Calculated properties

Compound, Space group, System, Functional, Remark, Result
CdAu5Al, P4/mmm, -, PET-OMat-S (machine-learned potential), without LO-TO splitting, highest-frequency Γ mode without LO–TO splitting 279 cm-1
Hf1 O3 Zn1, "R3c, no. 161", "ε_[1-100] = -0.75%, uniaxial", DFT-PBEsol, -, static dielectric constant ε0 29.4
Mg4 S1 Te3, "Cm, no. 8", +1% equibiaxial strain in (001), DFT-PBEsol, -, calculated band gap Eg 1.81 eV
AgMn2InTe4, I-42m, +0.75% biaxial strain in the (001) plane, DFT-HSE06, -, volume per atom 33.4 Å³/atom